Simulation summary

According to r2SCAN on r2SCAN+rVV10 geometries, a surface Ru atom (bonded to H and 12 Ru; 2.1 Å below the adsorbate-free surface's top heavy atom; one of 3 alike) beside reacted SiI4 (split into I3Si (on Ru) and I (on Ru)) on Ru(0001), with a full layer of H in fcc hollows (coverage 0.99 per nm²) (remark: other products may be lower) has a ground-state Bader charge of Ru of 0.05 e and a Bader charge on Ru in the core-hole state, including the charge of the hole of -0.25 e.